Q: What does r2SCAN give for HgCuF₅ (space group C2/m) (remark: doubtful)?
A: The formation energy is -1.59 eV/atom.

Task: estimate the r2SCAN+D3(BJ) result for C6H4ClN3 (space group Fdd2) (remark: doubtful).
Answer: electron effective mass 2.92 m_e

Q: What does HSE06 give for InCd₂Rh₃ (space group P4/mmm)?
A: The computed band gap is 0.00 eV.

Task: estimate the LDA result for Mg₃S₂Se (space group P6₃mc) (at p = 2 GPa).
Answer: volume 22.7 Å³/atom

Q: What does r2SCAN+rVV10+SOC give for PbTa₃C (space group Cmcm)?
A: The formation energy is -0.18 eV/atom.

Q: What does LDA give for TiYCl₆ (space group Fm3̄m)?
A: The computed band gap is 0.00 eV.

Task: estimate the HSE06 result for GaAgClBr₃ (space group P1).
Answer: electron effective mass 0.42 m_e

Task: estimate the r2SCAN+rVV10 result for C₄H₅BrN₂O (space group P1̄) (-3% (001) biaxial strain).
Answer: computed band gap 4.08 eV

Q: What does SevenNet-l3i5 (machine-learned potential) give for Ba2SnPbO6 (space group P4/mmm)?
A: The volume is 15.6 Å³/atom.

Task: estimate the HSE06 result for ZrFeBiSrO₆ (space group R3) (remark: not the ground state).
Answer: magnetic moment 0.50 μB/atom

Task: estimate the PET-OMat-S (machine-learned potential) result for W₃TiC₂N₂ (space group P3m1).
Answer: volume 10.4 Å³/atom

Q: What does PET-OMAD-S (machine-learned potential) give for PdNi₁₁V₂Ca₂ (space group I4/mmm) (at p = 2 GPa)?
A: The volume is 12.2 Å³/atom.

Q: What does WC give for NbZr₂B₄ (space group Immm)?
A: The density of states within about 0.2 eV of the Fermi level is 0.398 states/eV per atom.

Task: estimate the MS-B86bl result for Ga₂Rh₂La (space group P4/nmm).
Answer: density of states within about 0.2 eV of the Fermi level 0.499 states/eV per atom

Task: estimate the PBEsol result for NiCo₂GeSi₂ (space group P4/mmm).
Answer: formation energy -0.36 eV/atom

Task: estimate the HSE06 result for MoTaC₂ (space group P6̄m2).
Answer: computed band gap 0.00 eV